Crystal	System	Method	Remark	Result
bare WC(0001), ending in W	reaction Ru(tmm)(CO)3 → Ru(tmm)(CO)2* + CO* (Ru(tmm)(CO)3 = tricarbonyl(trimethylenemethane)ruthenium), 0.88 nm² cell, gas at 10 Pa	transition-state theory on r²SCAN+rVV10	this method missed its lab check on sticking probabilities; a lower path may exist; the adsorbed molecule has a nearly broken bond; the product can fall back, so it assumes a further step that takes 1 s	log10 of the site-normalised net rate (s⁻¹) at 150 °C, parallel reactions not considered -3.0; log10 of the site-normalised net rate (s⁻¹) at 250 °C, parallel reactions not considered -2.3; log10 of the site-normalised net rate (s⁻¹) at 350 °C, parallel reactions not considered -1.8; log10 of the site-normalised net rate (s⁻¹) at 450 °C, parallel reactions not considered -1.4
W (110), bare	reaction [C4H9S]* + AlEt3 → Et* + [C4H9S]AlEt2 (AlEt3 = triethylaluminium) at a full inhibitor layer of butanethiol (bound by BuSH → C4H9S* + ½ H2; 6.1 per nm²), surface cell area 1.48 nm², p = 10 Pa	transition-state theory on optB88-vdW//r²SCAN+rVV10	not checked against measurements; an inhibitor lifts off the surface, over an unknown barrier; from a constrained structure, not a true saddle; the final products' energy is unknown; with estimated vibrations	log10 of the site-normalised net rate (s⁻¹) at 150 °C, parallel reactions not considered -48.6; log10 of the site-normalised net rate (s⁻¹) at 250 °C, parallel reactions not considered -40.0; log10 of the site-normalised net rate (s⁻¹) at 350 °C, parallel reactions not considered -34.1
β-Si3N4(0001) with 6.0 Cl and 6.0 NH per nm²	reaction Cl* + Hf(NEtMe)4 → NEtMe* + HfCl(NEtMe)3 (Hf(NEtMe)4 = tetrakis(ethylmethylamido)hafnium), 1.50 nm² cell	rev-vdW-DF2//r²SCAN+rVV10	r2SCAN+rVV10 missed its lab check on barriers	activation energy Ea referenced to the adsorbed state 2.43 eV; saddle-point energy relative to the isolated reactants 1.84 eV
Cu (111), bare	reaction [C4H9S]* + AlEt3 → Et* + [C4H9S]AlEt2 (AlEt3 = triethylaluminium) at a full inhibitor layer of butanethiol (bound by BuSH → C4H9S* + ½ H2; 6.1 per nm²), 1.48 nm² supercell	rev-vdW-DF2//r²SCAN+rVV10	not checked against measurements; a higher saddle may lie on the way; a surface atom is drawn up, over an unknown barrier; an inhibitor lifts off the surface, over an unknown barrier; an unconfirmed saddle	saddle-point energy relative to the isolated reactants 1.52 eV; activation energy Ea referenced to the adsorbed state 1.98 eV
Si0.5Ge0.5(100):OH,H with OH on Si and H on Ge in each dimer, alternating sides along the row	tricarbonyl(trimethylenemethane)ruthenium adsorbed, 1.22 nm² supercell	transition-state theory on HSE06-D3(BJ)//r²SCAN+rVV10	not checked against measurements; one random arrangement of the alloy	activation energy of non-dissociative desorption at 250 °C (Arrhenius) 0.56 eV; log10 of the molecular desorption rate constant in s⁻¹ at 150 °C 10.8; log10 of the molecular desorption rate constant in s⁻¹ at 250 °C 12.1; log10 of the molecular desorption rate constant in s⁻¹ at 350 °C 13.0
a-HfO2 slab with 6.7 surface OH per nm²	reaction [C3H7O]* + Hf(NMe2)4 → NMe2* + [C3H7O]Hf(NMe2)3 (Hf(NMe2)4 = tetrakis(dimethylamido)hafnium) at a full inhibitor layer of isopropanol (bound by iPrOH + OH* → C3H7O* + H2O; 5.0 per nm²), less one molecule per cell,, 1.19 nm² supercell	rev-vdW-DF2//r²SCAN+rVV10	not checked against measurements; one patch of a glass that a learned potential made	energy change of reaction from isolated reactants to adsorbed products -0.09 eV; overall energy change of reaction from isolated reactants to isolated products 0.49 eV
SiOCH model surface of methylated a-SiO2 (2.8 Si-CH3/nm², 1.4 OH/nm²)	reaction O-H* + Mn(iPr-amd)2 → O-Mn(iPr-amd)* + HiPr-amd (Mn(iPr-amd)2 = bis(N,N'-diisopropylacetamidinato)manganese), 1.45 nm² supercell	HSE06-D3(BJ)//r²SCAN+rVV10	not checked against measurements; one patch of a glass that a learned potential made; the slab may have a lower form	energy change of reaction from isolated reactants to adsorbed products -2.12 eV; overall energy change of reaction from isolated reactants to isolated products -0.44 eV; desorption energy of the gaseous by-product 1.67 eV
Ru (0001), bare	reaction C8H17S* → C8H16 + SH* at a full inhibitor layer of 1-octanethiol (bound by OctSH → C8H17S* + ½ H2; 5.7 per nm²), 1.57 nm² supercell	r²SCAN+rVV10	-	bond distance of the new H-S bond in the final state 1.37 Å